DFT results

| Crystal | Space group | Case | Method | Remark | Result |
|---|---|---|---|---|---|
| bixbyite La<sub>2</sub>O<sub>3</sub> | - | Pb substitutional on La (site 1 of 2), 1 in 16 | TASK | - | net spin moment of the cell 0.999 μB; largest spin moment on one atom 0.237 μB |
| NaVF4 | P21/c | O substituting for F (site 3 of 4), 1 in 32 | r2SCAN | - | net spin moment of the cell 15 μB; largest spin moment on one atom 1.620 μB |
| Ga3Al3N2P4 | Pm | neutral Al vacancy (site 1 of 3), 24-atom cell | PBEsol | doubtful: the moment doesn't fit the electron count, so bands are partly filled on this k-mesh | net spin moment of the cell 0.624 μB; largest spin moment on one atom 0.095 μB |
| Pd7Au | Fm-3m | Ni substituting for Pd (next to 2 Au and 10 Pd), 1 in 28 | PBEsol | doubtful | net spin moment of the cell 6.913 μB |
| 4H-SiC | - | W substitutional on Si (site 1 of 2), 1 in 16 | r2SCAN | - | net spin moment of the cell 2 μB |
| MgGeP2 | I-42d | Ta substituting for Mg, 10% Ta | r2SCAN | - | net spin moment of the cell 1 μB; largest spin moment on one atom 0.436 μB |
| Ba2AuP | R3m | S substituting for P, 1 in 7 | PBEsol+D3 | doubtful | net spin moment of the cell 0.212 μB; largest spin moment on one atom 0.012 μB |
| SnHf<sub>2</sub>S<sub>4</sub>Se<sub>2</sub> | P3m1 | P substitutional on S (site 4 of 4), 1 in 16 | LDA | doubtful: the moment doesn't fit the electron count, so bands are partly filled on this k-mesh | net spin moment of the cell 0.543 μB; largest spin moment on one atom 0.076 μB |